DFT results

lanthanum monofluoride in P-3m1 by r²SCAN -> formation energy -2.96 eV per atom